Calculated properties

Formula; Space group; Functional; Result
BaCa4; R-3m; r²SCAN; "nearest neighbours (Ca–Ca) 3.97 Å; nearest neighbours (Ba–Ba) 4.03 Å"
Yb2MgSi2; P4/mbm; r²SCAN; "absorption of a small sphere in water (400 to 700 nm) 14 μm²/μm³; absorption of a small sphere in water (700 to 1350 nm) 9.6 μm²/μm³"
Sb2Se; P1; r2SCAN+rVV10; mean electron mass 0.27 m_e
Rb2NiOs3O12; C2; HSE06; computed least direct gap 0.70 eV
Mg2NiPdGa4; Amm2; r²SCAN; "field gradient Vzz (Ni) 1.25 ×10²¹ V/m²; field gradient's asymmetry (Ni) 0.30; quadrupole coupling size (Ni) 4.88 MHz; highest NQR line (Ni) 2.48 MHz; field gradient Vzz (Pd) 3.19 ×10²¹ V/m²; field gradient's asymmetry (Pd) 0.16"
Bi6HfO8(PO4)2; C2; r2SCAN shifted to the HSE06 gap with spin–orbit coupling; "refractive index at 589 nm (at 8° from a) 2.17; refractive index at 589 nm (along b) 2.25; refractive index at 589 nm (nearly perpendicular to the ab plane) 2.29"
Ra2Mg(BO3)2; R-3m; r²SCAN; "field gradient Vzz (Ra) 41.1 ×10²¹ V/m²; field gradient's asymmetry (Ra) 0.00; field gradient Vzz (Mg) 0.43 ×10²¹ V/m²; field gradient's asymmetry (Mg) 0.00; quadrupole coupling size (Mg) 2.09 MHz; highest NQR line (Mg) 0.626 MHz"
PtTiS4; C2/m; r2SCAN+rVV10; "hole density of states mass 2.0 m_e; effective density of valence states at 300 K 6.9e+19 per cm³; distance to the next valence band 0.17 eV"
La7Sn3; C2/m; r²SCAN; "unscreened plasma energy of free electrons 2.36 eV; least unscreened plasma energy over polarisations 1.93 eV; lowest plasmon 11.82 eV; plasmonic quality −ε1/ε2 at 633 nm 0.12; sunlight absorbed by an opaque piece 42 %; daylight through a 10 nm film 24 %"
Y6Pt2Al; Immm; r²SCAN; "nearest neighbours (Y–Pt) 2.76 Å; nearest neighbours (Y–Al) 3.10 Å"
B1 GdN; -; r²SCAN; "permittivity at 633 nm (ε1) 7.1; permittivity at 633 nm (ε2) 5.5"
Y3Cu4Au2; C2/m; r²SCAN; "absorption of a small sphere in water (400 to 700 nm) 29 μm²/μm³; absorption of a small sphere in water (700 to 1350 nm) 3.6 μm²/μm³"
Ba3MgSb2O9; P63/mmc; r²SCAN; "shear modulus 57.5 GPa; Young's modulus 147 GPa; Poisson ratio 0.28; density 6.36 g/cm³; hydrostatic bulk modulus 111 GPa; universal anisotropy index 0.54"
Rb2O2H2SeCl4; Cmc21; r²SCAN; "shear modulus 8.3 GPa; Young's modulus 21.0 GPa; Poisson ratio 0.27; density 2.94 g/cm³; hydrostatic bulk modulus 15.3 GPa; universal anisotropy index 0.32"
Rb2LaHgF8; P-1; r²SCAN; "effective density of valence states at 300 K 9.5e+20 per cm³; distance to the next valence band of its spin 0.29 eV; distance to the valence top of the other spin 0.29 eV"
Sr2PdSb3; Pmm2; r2SCAN+rVV10; resistivity times mean free path along worst axis 38.3 ×10⁻¹⁶ Ω m²